Calculated properties

YCoGe2 (space group Cmcm)
functional: PBEsol + Boltzmann transport
remark: the same calculation in r2SCAN missed its lab check
phonon-limited resistivity at 673 K (along a): 43.7 μΩ cm
phonon-limited resistivity at 673 K (along b): 145 μΩ cm
phonon-limited resistivity at 673 K (along c): 35.0 μΩ cm
phonon-limited resistivity at 673 K (averaged over directions): 51.5 μΩ cm

Nb5B6 (space group Cmmm), a < b setting
functional: r2SCAN + Boltzmann transport
remark: this method missed its lab check
phonon-limited resistivity at 673 K (along a): 30.3 μΩ cm
phonon-limited resistivity at 673 K (along b): 34.2 μΩ cm
phonon-limited resistivity at 673 K (along c): 38.1 μΩ cm
phonon-limited resistivity at 673 K (averaged over directions): 33.9 μΩ cm